Computed values

crystal	case	functional	remark	result
pseudomorphic Re/Rh(100)	-	r²SCAN+rVV10	this method missed its lab check on wetting	ΔE<sub>f</sub> (ML 1) per atom vs. unstrained bulk metal, negative for wetting 0.60 eV; energy per atom to add ML 2, referenced to strain-free bulk metal 0.05 eV; energy per atom to add ML 3, referenced to strain-free bulk metal -0.02 eV; change in surface free energy from the first ML at 0 K, with the metal chemical potential set to the bulk metal 1.33 J m-2; first-layer binding energy per atom with respect to isolated gas-phase atoms (positive if bound) 7.36 eV; ΔE<sub>bury</sub> per atom (first ML beneath one substrate layer) -1.13 eV
an O vacancy with added H near the interface of amorphous SiO2 on amorphous InGaZnO4 (model 2)	3.2 Å into the amorphous InGaZnO4 from interface 1	HSE06	one site in one model; a nearby site is lower; a lower state of another sort isn't counted; a lower structure may be missing; the passivant doesn't stay bonded at the defect; binding against interstitial H probably comes from the glass's unlike sites, not an attraction; includes a wider rearrangement of the stack; an unsure charge correction; not checked against measurements	binding energy (positive if bound) relative to interstitial H 5.0 Å into the amorphous InGaZnO<sub>4</sub>, Fermi level at mid-gap of amorphous InGaZnO<sub>4</sub> 1.75 eV